Calculations on TiGeSb in P4/nmm with the RPA on formation and cohesion (on r²SCAN's orbitals) (remark: from hcp Ti) yield a RPA energy of formation ΔEf of -0.46 eV per atom.

Calculations on Zn2AgCu in P4/mmm with the RPA on formation and cohesion (on r²SCAN's orbitals) yield a RPA energy of formation ΔEf of -0.10 eV per atom and a RPA atomization energy per atom of 2.15 eV per atom.